Simulation summary

## Ba$_{3}$CaSn$_{2}$Sb$_{4}$ in C2
HSE06 results
remark: doubtful: it includes the strain energy of another functional's geometry
E$_{mix}$ (ref. Ba$_{2}$SnSb$_{2}$ and Ca$_{2}$SnSb$_{2}$, both Immm): 22.50 meV atom⁻¹